GeSe, 2D sheet, -1.5% equibiaxial in-plane strain
functional: LDA
electron affinity: 3.6 eV

ordered In0.5Ga0.5Se, 2D sheet
functional: r2SCAN
remark: doubtful
electron affinity: 4.3 eV

SnZnSSe, sheet
functional: HSE06
remark: doubtful
electron affinity: 4.5 eV

MoWSeS2Te, 2D sheet, uniaxial strain of +1.6% parallel to the shortest primitive vector
functional: LDA
remark: doubtful
electron affinity: 4.8 eV

Sb2SeTe2, sheet, -3% biaxial strain in its plane
functional: r2SCAN
remark: doubtful
electron affinity: 4.2 eV

Re3Te2Se2Br, 2D sheet, +0.5% equibiaxial in-plane strain
functional: PBEsol
electron affinity: 5.0 eV

SnSe2, 2D sheet
functional: PBE
electron affinity: 5.3 eV

As2Se3, 2D sheet, in-plane uniaxial ε = -1.2%, ⊥ shortest lattice translation
functional: r2SCAN
electron affinity: 4.5 eV

SnZrSe4, 2D sheet, +6% equibiaxial in-plane strain
functional: r2SCAN
electron affinity: 6.2 eV

BiKCl4, 2D sheet, fixed AgBiCl4 cell
functional: HSE06@PBE
electron affinity: 4.4 eV

MoSSe, 2D sheet
functional: rSCAN
remark: doubtful
electron affinity: 3.9 eV

BePTe3, 2D sheet
functional: r2SCAN+D4
electron affinity: 4.5 eV